Simulation summary

| formula | space group | case | functional | remark | result |
|---|---|---|---|---|---|
| orthorhombic ordered Mg$_{0.25}$Cd$_{0.75}$O | Cmmm, orthorhombic | - | DFT (r2SCAN) | - | formation energy from the elements -1.6 eV per atom |
| Hf2H4SeS3 | Cm | - | HSE06+D3(BJ) | doubtful | average electron effective mass 0.56 m₀ |
| orthorhombic intermetallic V$_{5}$Ru | Cmmm, orthorhombic | +0.75% biaxial strain in the (100) plane | hybrid DFT (HSE06) | without LO-TO splitting | ω$_{max}$(Γ) 312 cm⁻¹ |
| L12 VNi$_{3}$ | - | - | DFT-PBEsol | - | formation energy from the elements -0.2 eV per atom |
| cubic Ge$_{6}$SiO$_{8}$ | F$\bar{4}$3m, cubic | - | DFT (r2SCAN) | - | mean atomic volume 16 Å³/atom |
| cubic intermetallic Pd$_{3}$Rh | Pm$\bar{3}$m, cubic | - | hybrid DFT (HSE06) | doubtful | mean carrier speed at the Fermi energy 3.049 10⁵ m/s |
| Ge3Ga3Sb3SeS2 | P31m | +2% uniaxial strain along [11-20] | HSE06+D3(BJ) | - | calculated smallest direct gap 0.699 eV; energy relative to the unstrained structure 2.592 meV atom⁻¹; uniaxial tensile stress (negative in compression) 1.613 GPa |
| monoclinic Ag$_{2}$Ga$_{2}$S$_{3}$Te | C2, monoclinic | - | DFT (r2SCAN) | - | mean atomic volume 24 Å³/atom |
| monoclinic Mg$_{2}$Zn$_{4}$S$_{2}$TeSe$_{3}$ | C2, monoclinic | - | SevenNet-l3i5+D3(BJ) (machine-learned potential) | - | formation energy from the elements -0.9 eV per atom |
| Ca2RuRhGe2 | P-4m2 | - | PBEsol+SOC | - | density of states within about 0.2 eV of the Fermi energy 0.508 states/eV per atom |
| CaRu2GeAs | I4mm | - | hybrid DFT (HSE06) | - | elastic stiffness coefficient c$_{33}$ 166.4 GPa; elastic stiffness coefficient c$_{44}$ 51.56 GPa; Poisson's ratio (Voigt–Reuss–Hill average) 0.255; longitudinal sound velocity v$_{l}$ (polycrystalline) 5.382 km/s; polycrystalline shear wave velocity 3.086 km/s; θ$_{D}$^el 390.8 K |
| K3Zn2F7 | I4/mmm | +1.6% biaxial strain in the (100) plane | DFT-PBEsol | - | energy relative to the unstrained structure 2.484 meV atom⁻¹; half-trace of the in-plane stress tensor (compression negative) 1.657 GPa |